compound & symmetry & system & functional & remark & energy of substitution [eV] \\
\hline
C3Hf8N4 & C2/m, monoclinic & germanium-on-carbon substitution (Ge_C) (site 1 of 2), 1 in 6 & rev-vdW-DF2 & doubtful: it includes the strain energy of another functional's geometry & 4.69 \\